Formula	Space group	Method	Result
Al5Ti2Zn	No. 139	phonons alone in r²SCAN, at 300 K	electronic mean free path ℓ at T = 300 K calculated with r²SCAN 13.7 nm
CaPt2Zn2	I4/mmm	r2SCAN	mean atomic volume 19 Å³ per atom
Li3TiS3Br	R3m	r2SCAN	mass density 2.95 g/cm³; energy relative to competing phases 124 meV/atom; cohesive energy (E_coh) 3.93 eV/atom
AuBa2O6Y	No. 225	r2SCAN	net magnetization 0.0 μB per atom
CaRuB	P4/nmm	r2SCAN	net magnetization 0.0 μB per atom
BaSn3Zn	No. 107	r²SCAN, from the optical spectrum	plasma frequency ω_p of the free electrons 5.71 eV
IrSbTe	No. 198	DD-r²SCANH with spin-orbit coupling	calculated electronic band gap 1.1 eV
CeNiP	P63/mmc	r2SCAN	mass density 7.08 g/cm³; cohesive energy (E_coh) 5.28 eV/atom; density of states at the Fermi level 0.80 per eV per atom